Ga-1212 (Sr2PrCu2GaO7), (310) facet, Cu-terminated, with Ga beneath, from the bulk band edges by r²SCAN (remark: 4f levels left out) => VBM depth below vacuum 4.12 eV